reaction Ni(CH2CHCH2)Cp(g) + 77/10 O2(g) → Ni(s) + 37/5 CO2(g) + 3/5 CO(g) + 5 H2(g) by CCSD(T) with measured sublimation enthalpies => ΔH_298K for the reaction -32.70 eV
single Pd adatom on clean TiC(100) by rev-vdW-DF2 (remark: the same calculation in r2SCAN+rVV10 missed its lab check on metal adatoms) => E_ads (vs. isolated atom, negative = bound) -3.300 eV
surface reaction SiH2I2* → SiH2I* + I* on the silicon-terminated (111) face of C54-phase TiSi2 at an initial N(CH3)2 coverage of 3.7 per nm², supercell area of 1.36 nm² by r2SCAN+rVV10//rev-vdW-DF2 (remark: the same calculation in rev-vdW-DF2 missed its lab check on clean surfaces' barriers; the layer rearranges into a higher form than its reference, and a lower one may exist; any barrier to entering the layer is left out) => energy of the activated complex relative to the reactant in the gas phase 0.26 eV
[Mg(C4H3O6)(H2O)4]− in water, octahedral, singlet, ligand bound by 1 alcohol O and 1 alcohol OH, protonated at coordinated alcohol O; ligand, in any protonation state: L-tartrate by B3LYP-D4/C-PCM with 12 explicit outer waters => mean Mg–O(alcohol) bond length 2.034 Å, mean Mg–OH bond length (ligand alcohol OH) 2.135 Å, average magnesium–water bond length 2.102 Å, number of solute–H···OH₂ hydrogen bonds to the outer waters 6, no. of H-bonds accepted from outer H₂O 8
GaP in F-43m, No. 216, Cu_Ga at the P-core Lomer edge dislocation, Burgers vector 1/2⟨110⟩, line along ⟨110⟩, glide plane (001), core structure: 5/7 ring, one defect per 15.4 Å of line by HSE06 on r2SCAN geometries (remark: the same calculation in r2SCAN missed its lab check in Si; includes the potential of a charged line, which depends on the cell; the crystal between the cell's cores is strongly sheared) => defect–dislocation binding energy at E_F = E_V + 0.37 eV, positive for attraction 0.97 eV, defect–dislocation binding energy at E_F = E_V + 1.59 eV, positive for attraction 1.38 eV
wurtzite AlN in P63mc, Hf on Al's site next to Y on Al's site, charge 0, spin 1/2, about C1 symmetry, nucleus: Al with 4 N at 1.85 to 1.92 Å, 3.07 Å from the atom with the most spin by PBEsol on HSE06 geometries (remark: the isotropic part lacks core polarization) => ²⁷Al Fermi contact coupling A_iso 17.5 MHz, axial part b of the aluminum-27 hyperfine interaction (A∥ = A_iso + 2b) 5.33 MHz
bare Rh(111) substrate, ordered monolayer of the phosphonic acid C12H27O3P (R-PO(OH)2 → RPO3* + H2, R = dodecyl), packing density 3.22 molecules/nm², 1 per supercell by rev-vdW-DF2 (remark: this kind of calculation missed its lab check) => molecular layer thickness, taken as the vertical distance from the uncoated surface's top atom to the layer's top atom, H not counted 11.8 Å
amorphous In-Ga-Zn-O (In:Ga:Zn = 3:1:2), Zn atom (bonded to 4 O; 3.05 Å from the defect) at an O vacancy with one H 4.0 Å away (charge -1; as H on metal; the missing O was bonded to 2 In and 2 Zn; the metals nearest to the vacant site are In at 1.3 Å, In at 1.7 Å, In at 2.8 Å, Zn at 3.8 Å and Ga at 3.8 Å) by HSE06 on r2SCAN geometries (remark: such values missed their lab check; a learned potential made the glass; metals trap two of the electrons, and in HSE06 such forms are almost never as stable as charge +1) => electric quadrupole interaction constant C_Q(⁶⁷Zn) 16.2 MHz
perovskite BaTiO3 with 1 Zn_Ti and 2 Nb_Ti substitutions in 8 formula units, lowest-energy config. found, stress = 0, SG Cm, pseudocubic a ≤ b ≤ c by LDA (remark: the same calculation in r2SCAN+rVV10 missed its lab check; the cell is polar, so this may be a frozen ferroelectric's response) => soft-mode frequency along the a axis 93 cm^-1, frequency of the b-polarised soft phonon 93 cm^-1, soft-mode frequency ω_s in the c direction 106 cm^-1, relative weight of the soft mode in the phonon part of the permittivity (E ∥ a) 0.15, soft-mode share of the b-axis lattice permittivity 0.15, soft-mode fraction of the ionic dielectric tensor component ε_ion,cc 0.14
Al3Zr in I4/mmm, No. 139, randomly distributed N interstitials, tetragonal D0_23, ratio of defects to lattice sites 5.8:100, frozen lattice, mean over directions by PBEsol + Kubo-Greenwood (remark: not checked against measurements; the interstitials may not be on their most stable site) => electrical resistivity in the T → 0 limit 90.0 μΩ-cm, concentration-normalised residual resistivity of the defects 16 μΩ cm per % of sites
protonolysis reaction WOCl2I2(g) + HI(g) → WOClI3(g) + HCl(g) by transition-state theory with Eckart tunneling on ωB97M-V//ωB97X-D3(BJ) (remark: this method missed its lab check on rates) => log10 of the high-pressure-limit rate constant (cm³ molecule⁻¹ s⁻¹) at 100 °C -21.6, log10 of the high-pressure-limit rate constant (cm³ molecule⁻¹ s⁻¹) at 200 °C -19.9, log10 of the high-pressure-limit rate constant (cm³ molecule⁻¹ s⁻¹) at 300 °C -18.7, log10 of the high-pressure-limit rate constant (cm³ molecule⁻¹ s⁻¹) at 400 °C -17.9
asymmetric coincidence-site-lattice GB in bcc Mo, Σ = 75, 52.2°, (3 -4 0)/(2 -11 10), with S interstitial, position 49 in the MLIP stability order of 93 sites (most stable = 1), coverage of 0.67 solute atoms per nm² by PBEsol (remark: not checked against measurements) => segregation energy relative to the most stable bulk Mo site (negative = bound) -0.56 eV